tetragonal YHfSn (P4/nmm) | r2SCAN (remark: the magnetic order is undecided) | net magnetization 0.02 μB per atom
hexagonal Ru<sub>2</sub>B (P-6m2) | r2SCAN | net magnetization 0.00 μB per atom
rhombohedral RbAc<sub>6</sub>P<sub>5</sub>Te<sub>2</sub> (R-3m) | r2SCAN | net magnetization 0.00 μB per atom
rhombohedral Ba<sub>2</sub>As (R-3m) | vdW-DF-cx | net magnetization 0.00 μB per atom
rhombohedral PbHfS<sub>3</sub> (R3c) | r2SCAN | net magnetization 0.00 μB per atom
triclinic Zn<sub>15</sub>Co<sub>16</sub>SiO<sub>48</sub> (P1) | HSE06 | net magnetization 0.00 μB per atom
rhombohedral CsNi<sub>4</sub>As<sub>2</sub> (R-3m) | r2SCAN | net magnetization 0.00 μB per atom
triclinic YFe<sub>15</sub>InSi<sub>15</sub>O<sub>48</sub> (P1) | r²SCAN+U (remark: the magnetic order is undecided) | net magnetization 0.05 μB per atom
tetragonal YGa<sub>2</sub> (I4<sub>1</sub>/amd) | r2SCAN | net magnetization 0.00 μB per atom
CsLaTe2 (Pmmn) | r²SCAN+rVV10 | net magnetization 0.00 μB per atom
K2Na2TlHg2VS8 (P222) | r²SCAN+rVV10 | net magnetization 0.00 μB per atom
K2TlGaTe4 (I-42m) | r²SCAN+rVV10 | net magnetization 0.00 μB per atom
trigonal ScNiB<sub>3</sub> (P3m1) | r2SCAN | net magnetization 0.00 μB per atom
CuHgBeAlTe4 (I-4) | r2SCAN | net magnetization 0.00 μB per atom
orthorhombic K<sub>3</sub>LiPr<sub>4</sub>Pd<sub>24</sub>O<sub>32</sub> (Imm2) | r2SCAN (remark: 4f moments left out) | net magnetization 0.00 μB per atom
Cd6Zr7Tc(BO3)14 (R-3) | r2SCAN (remark: the magnetic order is undecided) | net magnetization 0.07 μB per atom